First-principles data

We ran transition-state theory on optB88-vdW//r2SCAN+rVV10 on the reaction O-H* + HfCl4 → O-HfCl3* + HCl at a full inhibitor layer of bis(dimethylamino)dimethylsilane (bound by SiMe2(NMe2)2 + H* → SiC4H12N* + C2H7N; 2.1 per nm²) on amorphous SiO2 with 4.1 OH per nm² (1.45 nm² cell, gas at 10 Pa) (remark: not checked against measurements; from a constrained structure, not a true saddle; one patch of a glass that a learned potential made; the slab has a lower form; the top may be a constrained point on the way into the layer; with estimated vibrations) and found that its Arrhenius activation energy referenced to the adsorbed state at 250 °C is 0.51 eV, its log10 of the forward rate constant from the adsorbed state (s⁻¹) at 250 °C is 8.2, its log10 of the back-reaction rate constant in s⁻¹ at 250 °C is 9.8 and its log10 of the probability of reaction per gas-surface collision at 250 °C is -0.4.